SevenNet-l3i5 (machine-learned potential) predicts that NiInAs (space group P4/nmm) has a lowest Γ-point phonon frequency excluding acoustic modes (imaginary reported as negative) of -64.16 cm-1.
GGA-PBEsol gives AuInAt$_{4}$ (space group I-4) a lowest Γ-point phonon frequency excluding acoustic modes (imaginary reported as negative) of 16.06 cm-1.
PET-MAD-S 1.6 (machine-learned potential) gives CuSnBiTe (space group R3m) a lowest Γ-point phonon frequency excluding acoustic modes (imaginary reported as negative) of 27.76 cm-1.
GGA-PBEsol gives RuNiZnGa (space group F-43m) a lowest Γ-point phonon frequency excluding acoustic modes (imaginary reported as negative) of 191.5 cm-1, an electron-phonon coupling constant λ of 0.108 and a mean free path of electrons at 300 K of 22.16 nm.
r2SCAN+D3(BJ) predicts that RbNa$_{2}$SbO$_{4}$ (space group I-42m) (+3% biaxial strain in the (001) plane, other dimensions held) has a lowest Γ-point phonon frequency excluding acoustic modes (imaginary reported as negative) of 97.81 cm-1, a ⟨ε$_{∞}$⟩ of 2.680, a direction-averaged n(0) of 1.637 and a birefringence Δn (n$_{e}$ − n$_{o}$) of 0.015.
HSE06+D3(BJ) predicts that CdI2-type silicon(IV) sulfide (+2.25% uniaxial strain along [11-20]) has a lowest Γ-point phonon frequency excluding acoustic modes (imaginary reported as negative) of 246.4 cm-1.
GGA-PBEsol gives KSr$_{2}$InBr$_{6}$ (space group R3) a lowest Γ-point phonon frequency excluding acoustic modes (imaginary reported as negative) of 37.99 cm-1, a ⟨ε$_{∞}$⟩ of 3.239, a direction-averaged n(0) of 1.800 and a birefringence Δn (n$_{e}$ − n$_{o}$) of -0.029.
PET-OMAD-S+D3(BJ) (machine-learned potential) predicts that W$_{3}$MoS$_{3}$Se$_{5}$ (space group P3m1) has a lowest Γ-point phonon frequency excluding acoustic modes (imaginary reported as negative) of 22.11 cm-1.
PET-MAD-S 1.6 (machine-learned potential) predicts that ZnSnAs$_{2}$ (zinc tin diarsenide) (space group R3m) has a lowest Γ-point phonon frequency excluding acoustic modes (imaginary reported as negative) of 48.15 cm-1.
DFT-LDA gives AgHSe (space group Aem2) (+3% biaxial strain in the (100) plane) a lowest Γ-point phonon frequency excluding acoustic modes (imaginary reported as negative) of 36.83 cm-1.
PET-OMAD-S+D3(BJ) (machine-learned potential) predicts that LuAlWO$_{6}$ (space group P312) has a lowest Γ-point phonon frequency excluding acoustic modes (imaginary reported as negative) of 96.08 cm-1.
HSE gives LaRhGe$_{3}$ (space group I4mm) a lowest Γ-point phonon frequency excluding acoustic modes (imaginary reported as negative) of 105.2 cm-1.
rigid-ion Morse (force field) gives Zn2TiO4 (space group P-3m1) a lowest Γ-point phonon frequency excluding acoustic modes (imaginary reported as negative) of -69.67 cm-1.
SevenNet-0 (machine-learned potential) gives Sn$_{3}$NO$_{4}$F$_{3}$ (space group R3) a lowest Γ-point phonon frequency excluding acoustic modes (imaginary reported as negative) of 57.41 cm-1.
GGA-PBEsol gives W3MoC4 (space group Cmm2) a lowest Γ-point phonon frequency excluding acoustic modes (imaginary reported as negative) of 175.9 cm-1, an electron-phonon coupling constant λ of 0.158 and a mean free path of electrons at 300 K of 23.43 nm.
MACE-MPA-0 (machine-learned potential) gives MgTa2C (space group R3m) a lowest Γ-point phonon frequency excluding acoustic modes (imaginary reported as negative) of 105.8 cm-1.
GGA-PBEsol predicts that Tl$_{2}$CuSbS$_{4}$ (space group I-42m) has a lowest Γ-point phonon frequency excluding acoustic modes (imaginary reported as negative) of 12.20 cm-1.
MACE-MPA-0 (machine-learned potential) predicts that Rb3AgBr2 (space group I4/mmm) has a lowest Γ-point phonon frequency excluding acoustic modes (imaginary reported as negative) of 25.15 cm-1.
GGA-PBEsol predicts that AuCuIn2O4 (space group P-6m2) has a lowest Γ-point phonon frequency excluding acoustic modes (imaginary reported as negative) of 35.49 cm-1.
r2SCAN+D3(BJ)-ATM predicts that KRbH$_{2}$F$_{4}$ (space group I422) (at 8 GPa) has a lowest Γ-point phonon frequency excluding acoustic modes (imaginary reported as negative) of 38.72 cm-1, a ⟨ε$_{∞}$⟩ of 2.043, a direction-averaged n(0) of 1.429 and a birefringence Δn (n$_{e}$ − n$_{o}$) of -0.017.
SevenNet-0 (machine-learned potential) predicts that TaWMo$_{3}$ (space group I4mm) has a lowest Γ-point phonon frequency excluding acoustic modes (imaginary reported as negative) of 65.58 cm-1.
DFT-LDA predicts that PtNi$_{2}$Ge$_{3}$ (space group P4/mmm) has a lowest Γ-point phonon frequency excluding acoustic modes (imaginary reported as negative) of 37.84 cm-1.
r2SCAN+D3(BJ) predicts that HfZr$_{2}$S$_{2}$Se$_{4}$ (space group P3m1) (at 3 GPa) has a lowest Γ-point phonon frequency excluding acoustic modes (imaginary reported as negative) of 29.12 cm-1.
GGA-PBEsol gives BaMgAg2In2 (space group P-3m1) a lowest Γ-point phonon frequency excluding acoustic modes (imaginary reported as negative) of 49.55 cm-1, a basal-plane resistivity due to electron-phonon scattering at 300 K of 19.06 uOhm cm, a phonon-induced electrical resistivity in the c direction at 300 K of 146.3 uOhm cm, an electron-phonon coupling constant λ of 0.572 and a mean free path of electrons at 300 K of 6.867 nm.